Computed values

A silicon-on-iron substitution in isoferroplatinum (FePt3) (substituted fraction x = 1/8) was studied in DFT (PBEsol) (remark: not the ground state), where its density of states N(E) averaged over approximately EF ± 0.4 eV equals 1.052 states/eV per atom, its degree of spin polarisation around EF equals -35.43 %, its total magnetic moment per cell equals 30.05 μ_B and its maximum local spin moment equals 3.207 μ_B.
Mo substituting for W in WPd2 [I4/mmm] (20% Mo) was studied in hybrid DFT (HSE06), where its density of states N(E) averaged over approximately EF ± 0.4 eV equals 0.552 states/eV per atom.
Within hybrid DFT (HSE06), a ruthenium-on-iridium substitution in Ti5TaIr2 [P-4m2, tetragonal] (substituted fraction x = 1/8) is found to have a density of states N(E) averaged over approximately EF ± 0.4 eV of 0.749 states/eV per atom.
RuIr5 [Cmmm, orthorhombic] was studied in r2SCAN+SOC, where its density of states N(E) averaged over approximately EF ± 0.4 eV equals 0.846 states/eV per atom.
Hf7TiIr4 [Cm] (far pair) was studied in DFT (r2SCAN), where its density of states N(E) averaged over approximately EF ± 0.4 eV equals 0.563 states/eV per atom.
An iron-on-indium substitution (6-fold site) in Pt2In3 [P-3m1, trigonal] (with 11.1% iron) was studied in HSE12, where its density of states N(E) averaged over approximately EF ± 0.4 eV equals 0.235 states/eV per atom, its degree of spin polarisation around EF equals -16.52 %, its total magnetic moment per cell equals 3.669 μ_B and its maximum local spin moment equals 3.615 μ_B.
Ti2W7 [P-3m1, trigonal] was studied in DFT (LDA), where its density of states N(E) averaged over approximately EF ± 0.4 eV equals 0.708 states/eV per atom.
Yb9Si13Ge2 [P1, triclinic] (short dopant–dopant distance) was studied in r2SCAN-L, where its density of states N(E) averaged over approximately EF ± 0.4 eV equals 0.359 states/eV per atom.
Within r2SCAN+D3(BJ), a neutral Ag vacancy in Pd2AgZn [P4/mmm] (32-atom cell) is found to have a density of states N(E) averaged over approximately EF ± 0.4 eV of 0.236 states/eV per atom.
Within DFT (r2SCAN), KReCl5F [I4mm] is found to have a density of states N(E) averaged over approximately EF ± 0.4 eV of 0.479 states/eV per atom, a degree of spin polarisation around EF of 99.92 % and a maximum local spin moment of 1.650 μ_B.
Within DFT (LDA), HfVN2 [P4/mmm, tetragonal] is found to have a density of states N(E) averaged over approximately EF ± 0.4 eV of 0.795 states/eV per atom.
Within DFT (PBEsol), tetragonal Pt3Al [P4/mbm, tetragonal] is found to have a density of states N(E) averaged over approximately EF ± 0.4 eV of 0.531 states/eV per atom.
Within SG4, N substituting for O in La3ScO [R-3m] (1 in 7) is found to have a density of states N(E) averaged over approximately EF ± 0.4 eV of 1.069 states/eV per atom.
A neutral Ir vacancy (site 2 of 3) in Sr2Ir4ZnSn3 [P-4m2] (30-atom cell) was studied in hybrid DFT (HSE06), where its density of states N(E) averaged over approximately EF ± 0.4 eV equals 0.378 states/eV per atom.
Within HSEsol, a neutral N interstitial in YNi11Si [C2/m] (26-atom cell) is found to have a density of states N(E) averaged over approximately EF ± 0.4 eV of 0.293 states/eV per atom, a degree of spin polarisation around EF of -16.63 %, a total magnetic moment per cell of 14.36 μ_B and a maximum local spin moment of 1.002 μ_B.
ZrTa5Al2C4 [P-3m1, trigonal] was studied in DFT (PBEsol), where its density of states N(E) averaged over approximately EF ± 0.4 eV equals 0.256 states/eV per atom.